compound	symmetry	case	method	result
CoCu₁₆Ru	C2/m	-	SOGGA	calculated band gap 0.0 eV
As₂LaLi₃	P3̄m1	-	DFT (r2SCAN)	volume 19 Å³/atom
CaO₄Sr	C2	-	RPA@r2SCAN	formation energy -2.2 eV/atom
Ni₇W	P6̄m2	[11̄00] axis strained by +3%, remaining dimensions unchanged	PBEsol+DMFT	largest lasting moment of a d shell in the paramagnet 0.331 μB; largest instantaneous moment of a d shell 1.051 μB; mass enhancement of the quasiparticles 1.704